DFT results

## Ca2LaAu6 (space group P6/mmm)
r²SCAN results
bulk elastic modulus: 71 GPa

## Ba6Ca (space group R-3m)
r²SCAN results
bulk elastic modulus: 9 GPa

## Ti4Zn5Ga (space group C2/m)
r²SCAN results
bulk elastic modulus: 112 GPa

## Nb3V2Mo3 (space group Immm)
r²SCAN results
bulk elastic modulus: 212 GPa

## Zr2Nb2Pd (space group I4/mmm)
r²SCAN results
bulk elastic modulus: 144 GPa

## Y6Si2C (space group P21/c)
r²SCAN results
bulk elastic modulus: 63 GPa

## Bi2NiScO6 (space group Pc)
r2SCAN+U results
bulk elastic modulus: 140 GPa

## SrIn2SnO6 (space group R-3)
r²SCAN results
bulk elastic modulus: 97 GPa